{"compound": "CaHfO3", "space_group": "Pm-3m", "system": "on the lattice of CaTiO3", "method": "DFT-PBEsol", "hole mass (harmonic mean over directions) [m_e]": 0.527}
{"compound": "TlKAs2F12", "space_group": "P-1", "method": "AM05", "remark": "doubtful", "hole mass (harmonic mean over directions) [m_e]": 6.022}
{"compound": "Al₂B₂N₃As", "space_group": "No. 187", "method": "DFT-r2SCAN", "hole mass (harmonic mean over directions) [m_e]": 0.183}
{"compound": "Cu₂WS₄", "system": "2D sheet, uniaxially strained in-plane by +4%, normal to a shortest lattice vector", "method": "PW91+U", "hole mass (harmonic mean over directions) [m_e]": 0.622, "energy relative to the unstrained cell [meV/atom]": 9.243, "uniaxial stress, positive in tension [N/m]": 1.687}